Calculated properties

wurtzite AlN (space group P6$_3$mc), lithium-zinc pair (Li$_{\mathrm{Al}}$–Zn$_{\mathrm{Al}}$), charge 0, spin 3/2, about Cs symmetry, nucleus: N with 3 Al at 1.89 to 1.92 Å and 1 Li at 2.13 Å, with the most spin, mean of 2 alike | PBEsol on HSE06 geometries | ¹⁴N Fermi contact hyperfine constant 3.96 MHz | axial part b of the ¹⁴N hyperfine interaction (A∥ = a$_{iso}$ + 2b) 8.18 MHz | quadrupolar coupling constant C$_Q$ for nitrogen-14 3.74 MHz | ∫(ρ↑ − ρ↓) dV over the atom's Voronoi cell 0.547 electrons